DFT results

Formula & Space group & Case & Theory & Remark & Result \\
\hline
wurtzite cadmium(II) selenide & P6$_3$mc, no. 186 & $\mathrm{Ir_{Cd}}$ center & DD-RSH-CAM & - & photoluminescence linewidth at 300 K for recombination of a conduction-band electron with the defect in charge state +1 0.36 eV \\
GaAl3P4 & P-43m & Fe on Al's site, an ordered alloy & DD-RSH-CAM & this method missed its lab check on levels & photoluminescence linewidth at 300 K for recombination of a conduction-band electron with the defect in charge state 0 0.23 eV \\
Mg3CdTe4 & P-43m & Ti on Cd's site, an ordered alloy & DD-RSH-CAM & this method missed its lab check on levels & photoluminescence linewidth at 300 K for recombination of a conduction-band electron with the defect in charge state +1 0.32 eV \\
rhombohedral yttrium oxide fluoride & R$\bar{3}$m, no. 166 & $\mathrm{Ni_{Y}}$ center & DD-RSH-CAM & this method missed its lab check on levels & photoluminescence linewidth at 300 K for recombination of a conduction-band electron with the defect in charge state 0 0.92 eV \\
luzonite Ga3AlAs4 & P-43m & C on Al's site, an ordered alloy & DD-RSH-CAM & a charge may not be stable; this method missed its lab check on levels & full width at half maximum of the emission band at 300 K for hole capture at charge 0 0.23 eV \\
ordered ZnSe$_{0.25}$S$_{0.75}$ & P$\bar{4}$3m, no. 215 & $\mathrm{Mo_{Zn}}$ center, an ordered alloy & DD-RSH-CAM & - & full width at half maximum of the emission band at 300 K for hole capture at charge 0 0.34 eV \\
magnesium aluminum oxide spinel & Fd$\bar{3}$m, no. 227 & $\mathrm{Li_{Al}}$ center & HSE06 & - & photoluminescence linewidth at 300 K for recombination of a conduction-band electron with the defect in charge state -1 0.78 eV \\
zinc-blende ZnS & - & $\mathrm{W_{i}}$ center & HSE06 & a lower state may be missing; this method missed its lab check on levels & full width at half maximum of the emission band at 300 K for hole capture at charge +1 0.33 eV \\